Computed values

HP-clinoenstatite MgSiO3, point defect In(Mg) (site 1 of 2), 1 in every 12 substituted | r²SCAN-L (remark: doubtful: it includes the strain energy of another functional's geometry) | ΔE_sub: 5.81 eV
La6TaO12 in No. 148, neutral point defect Cu(i), 38-atom simulation cell | r2SCAN | electronic density of states near the Fermi level (within about 0.4 eV): 0.004 states/eV per atom | net spin magnetic moment per cell: 1 μB | largest on-site spin moment: 0.545 μB